DFT results

At the DFT (PBEsol) level, Ca<sub>Pd</sub> (q = 0) in CaPdCuGa [R3m, No. 160] (32 atoms per supercell) shows a DOS within ~0.4 eV of E<sub>F</sub> of 0.465 states/eV per atom.
According to HISS, GdPd<sub>4</sub>In [F-43m, No. 216] has a DOS within ~0.4 eV of E<sub>F</sub> of 0.350 states/eV per atom, a spin polarization ratio near the Fermi energy of 10.04 % and a highest spin moment of any atom of 7.111 μ_B.
According to hybrid DFT (HSE06), Pb<sub>Ni</sub> in HfNi<sub>2</sub>Si<sub>2</sub> [I4/mmm, No. 139] (x_Pb = 10%) has a DOS within ~0.4 eV of E<sub>F</sub> of 0.270 states/eV per atom.
According to HISS, Se<sub>N</sub> (site 3 of 4) in Hf<sub>5</sub>Zr<sub>2</sub>C<sub>3</sub>N<sub>4</sub> [Cm, No. 8] (site fraction 1/12) has a DOS within ~0.4 eV of E<sub>F</sub> of 0.199 states/eV per atom.
According to DFT (r2SCAN), YPt<sub>3</sub>P [I4mm, No. 107] has a DOS within ~0.4 eV of E<sub>F</sub> of 0.388 states/eV per atom.
According to DFT (PBEsol), CaLa3InSnGe4 [Pm] has a DOS within ~0.4 eV of E<sub>F</sub> of 0.436 states/eV per atom and a mixing enthalpy with respect to P4/m La<sub>4</sub>InSnGe<sub>4</sub> and P4/m Ca<sub>4</sub>InSnGe<sub>4</sub> of -5.503 meV atom⁻¹.
According to DFT (r2SCAN), Nb<sub>Ti</sub> in Ti<sub>3</sub>Se<sub>4</sub> [P6<sub>3</sub>/m, No. 176] (site fraction 1/12) (remark: doubtful: the average over energy may be far from the value at the Fermi level itself, and can even change the other way) has a DOS within ~0.4 eV of E<sub>F</sub> of 0.585 states/eV per atom.
According to DFT (LDA), Cr3Si-type Nb<sub>3</sub>Al has a DOS within ~0.4 eV of E<sub>F</sub> of 1.297 states/eV per atom.
According to hybrid DFT (HSE06), Au<sub>7</sub>Sb<sub>3</sub> [P-1, No. 2] has a DOS within ~0.4 eV of E<sub>F</sub> of 0.305 states/eV per atom.
At the DFT (r2SCAN) level, Sc substituting for Zr in Hf2ZrNbN4 [R-3m] (1 in 4) (remark: doubtful) shows a DOS within ~0.4 eV of E<sub>F</sub> of 0.341 states/eV per atom.
At the DFT (r2SCAN) level, C<sub>i</sub> (q = 0) in Hf<sub>4</sub>Al<sub>3</sub> [Cmmm, No. 65] (28 atoms per supercell) shows a DOS within ~0.4 eV of E<sub>F</sub> of 0.476 states/eV per atom.
According to DFT (PBEsol), Cd substituting for Nb in Nb3Ir [Pm-3n] (1 in 24) has a DOS within ~0.4 eV of E<sub>F</sub> of 0.735 states/eV per atom.
At the PBEsol+SOC level, CoPd2CuO [P4/mmm] shows a DOS within ~0.4 eV of E<sub>F</sub> of 0.880 states/eV per atom, a highest spin moment of any atom of 1.259 μ_B and a largest orbital moment magnitude on any atom of 0.125 μ_B.
According to DFT (r2SCAN), Yb<sub>2</sub>MnS<sub>4</sub> [I4<sub>1</sub>/amd, No. 141] (remark: 4f moments left out) has a DOS within ~0.4 eV of E<sub>F</sub> of 0.001 states/eV per atom and a highest spin moment of any atom of 4.368 μ_B.
At the DFT (r2SCAN) level, Zn<sub>In</sub> (next to 2 Ir) in SrIrIn<sub>4</sub> [Pmma, No. 51] (site fraction 1/16) shows a DOS within ~0.4 eV of E<sub>F</sub> of 0.340 states/eV per atom.
According to DFT (PBEsol), Cd substituting for Zn in Mn3ZnC [Pm-3m] (1 in 7) has a DOS within ~0.4 eV of E<sub>F</sub> of 0.897 states/eV per atom, a spin polarization ratio near the Fermi energy of -22.06 %, a total spin moment per cell of 40.39 μ_B and a highest spin moment of any atom of 1.965 μ_B.
At the DFT (PBEsol) level, Ni<sub>Pd</sub> (q = 0) (next to 3 Ni and 9 Pd) in Pd<sub>4</sub>Ni [R-3m, No. 166] (35 atoms per supercell) shows a DOS within ~0.4 eV of E<sub>F</sub> of 1.521 states/eV per atom, a spin polarization ratio near the Fermi energy of -35.63 %, a total spin moment per cell of 14.79 μ_B and a highest spin moment of any atom of 0.915 μ_B.
At the vdW-DF-cx level, v<sub>P</sub> (q = 0) (4-fold site) in Y<sub>2</sub>Ir<sub>4</sub>CuP<sub>3</sub> [P-4m2, No. 115] (40 atoms per supercell) shows a DOS within ~0.4 eV of E<sub>F</sub> of 0.386 states/eV per atom.
According to r2SCAN+SOC, v<sub>Zn</sub> (q = 0) (site 3 of 5) in La<sub>2</sub>Zn<sub>7</sub>Ga [P-4m2, No. 115] (30 atoms per supercell) has a DOS within ~0.4 eV of E<sub>F</sub> of 0.540 states/eV per atom.
At the vdW-DF3-opt1 level, Y<sub>6</sub>RhZn [C2/m, No. 12] shows a DOS within ~0.4 eV of E<sub>F</sub> of 1.294 states/eV per atom.
According to BEEF-vdW, Mo substituting for Fe in FeIr3 [Pm-3m] (11.1% Mo) has a DOS within ~0.4 eV of E<sub>F</sub> of 1.086 states/eV per atom, a spin polarization ratio near the Fermi energy of 14.50 %, a total spin moment per cell of 25.6 μ_B and a highest spin moment of any atom of 2.752 μ_B.
According to MS-B86bl, LaNiIn [P31m, No. 157] has a DOS within ~0.4 eV of E<sub>F</sub> of 0.707 states/eV per atom.
According to hybrid DFT (HSE06), Pb<sub>Ga</sub> in L21 ScPd<sub>2</sub>Ga (x_Pb = 6.25%) has a DOS within ~0.4 eV of E<sub>F</sub> of 0.372 states/eV per atom.
At the DFT (PBEsol) level, v<sub>Bi</sub> (q = 0) in Zr<sub>6</sub>GaBi<sub>2</sub> [P-62m, No. 189] (27 atoms per supercell) shows a DOS within ~0.4 eV of E<sub>F</sub> of 0.732 states/eV per atom.